We ran ωB97M-V//ωB97X-D3(BJ) on the gas-phase reaction e + PbCl → Cl⁺ + Pb + 2e (remark: not checked against measurements; an atom's spin-orbit lowering may be too small) and found that its 0 K thermochemical limit for the reaction is 16.28 eV.

When OH⁻ formation from GeF(OH)3 by gas-phase DEA with loss of neutral GeF(OH)2 is calculated with B2GP-PLYP-D3(BJ)//ωB97X-D3(BJ) (remark: not checked against measurements), the 0 K thermochemical limit for the reaction is 2.71 eV.

We ran r2SCAN-D4//ωB97X-D3(BJ) on the gas-phase ion-pair formation e⁻ + SnOBr2 → SnBr2⁺ + O⁻ + e⁻ (remark: not checked against measurements) and found that its 0 K thermochemical limit for the reaction is 10.42 eV.

When the gas-phase dissociative electron attachment e⁻ + Si(NH2)(NMe2) → Si(NH2) + NMe2⁻ is calculated with r2SCAN-D4//ωB97X-D3(BJ) (remark: not checked against measurements), the 0 K thermochemical limit for the reaction is 3.07 eV.

We ran PBE0-D3(BJ)//ωB97X-D3(BJ) on the gas-phase dissociative ionization e⁻ + TiF2Cl2 → TiFCl2⁺ + F + 2 e⁻ (remark: not checked against measurements) and found that its 0 K thermochemical limit for the reaction is 14.50 eV.

We ran PBE0-D3(BJ)//ωB97X-D3(BJ) on the gas-phase dissociative ionization e⁻ + Si(NH2)(NMe2)2 → Si(NH2)(NMe2)⁺ + NMe2 + 2 e⁻ (remark: not checked against measurements) and found that its 0 K thermochemical limit for the reaction is 9.65 eV.

When the gas-phase dissociative electron attachment e⁻ + mmp → Me2CO + CH2OMe⁻ (rearranged) (parent molecule: 1-methoxy-2-methyl-2-propoxyl radical) is calculated with PBE0-D3(BJ)//ωB97X-D3(BJ) (remark: not checked against measurements), the 0 K thermochemical limit for the reaction is -1.66 eV.

When SiH3⁻ formation from As(SiH3)3 by gas-phase DEA with loss of neutral As(SiH3)2 is calculated with ωB97M-V//ωB97X-D3(BJ) (remark: not checked against measurements), the 0 K thermochemical limit for the reaction is 1.44 eV.

We ran ωB97M-V//ωB97X-D3(BJ) on the gas-phase dissociative electron attachment e⁻ + TiClBr3 → TiBr3⁻ + Cl (remark: not checked against measurements; unsure, as CCSD(T) disagrees) and found that its 0 K thermochemical limit for the reaction is 1.15 eV.

When the gas-phase electron-impact dissociative ionization e + SF2Br → SFBr⁺ + F + 2e is calculated with B2GP-PLYP-D3(BJ)//ωB97X-D3(BJ) (remark: not checked against measurements), the 0 K thermochemical limit for the reaction is 11.47 eV.

When the gas-phase dissociative electron attachment e⁻ + SbH2(OEt) → SbH(OEt)⁻ + H is calculated with B2GP-PLYP-D3(BJ)//ωB97X-D3(BJ) (remark: not checked against measurements), the 0 K thermochemical limit for the reaction is 1.48 eV.

We ran B2GP-PLYP-D3(BJ)//ωB97X-D3(BJ) on the gas-phase dissociative electron attachment e⁻ + Mo(NtBu)(OH)2 → Mo(NtBu)(OH) + OH⁻ (remark: not checked against measurements; a ground state's spin is unsure) and found that its 0 K thermochemical limit for the reaction is 2.64 eV.

When the gas-phase ion-pair formation e⁻ + BMe(NMe2) → B(NMe2)⁺ + CH3⁻ + e⁻ is calculated with PBE0-D3(BJ)//ωB97X-D3(BJ) (remark: not checked against measurements), the 0 K thermochemical limit for the reaction is 11.38 eV.

We ran r2SCAN-D4//ωB97X-D3(BJ) on the gas-phase dissociative electron attachment e⁻ + RhCp(C2H4)2 → Rh(C2H4)2 + Cp⁻ (remark: not checked against measurements) and found that its 0 K thermochemical limit for the reaction is 1.76 eV.

When the gas-phase electron-impact dissociative ionization e + WHF5 → WF5⁺ + H + 2e is calculated with PBE0-D3(BJ)//ωB97X-D3(BJ) (remark: not checked against measurements), the 0 K thermochemical limit for the reaction is 10.97 eV.

When the electron-impact fragmentation of TaOBr2 gas into the cation TaOBr⁺ and the atomic anion Br⁻ is calculated with B2GP-PLYP-D3(BJ)//ωB97X-D3(BJ) (remark: not checked against measurements), the 0 K thermochemical limit for the reaction is 9.16 eV.